First-principles data

| Compound | Space group | Case | Method | Result |
|---|---|---|---|---|
| Hf2Ge | I4/mcm, #140 | - | GGA-PBEsol | density of states within about 0.4 eV of the Fermi level 0.436 states/eV per atom |
| Ag2Ca3Ge4 | C2/m, #12 | Ga(Ge) (3-fold site), on 1 of 12 sublattice sites | r²SCAN | density of states within about 0.4 eV of the Fermi level 0.358 states/eV per atom |
| Cu2NiCo2Ru3 | C222, #21 | Pt(Co) (site 2 of 2), on 1 of 8 sublattice sites | GGA-PBEsol | density of states within about 0.4 eV of the Fermi level 1.318 states/eV per atom; spin polarisation near the Fermi level -14.51 %; net spin moment of the cell 9.364 μB; largest spin moment on one atom 1.059 μB |
| IrNi7 | Fm-3m | In substituting for Ir, 1 in 4 | rev-vdW-DF2 | density of states within about 0.4 eV of the Fermi level 1.518 states/eV per atom; spin polarisation near the Fermi level -45.18 %; largest spin moment on one atom 0.790 μB |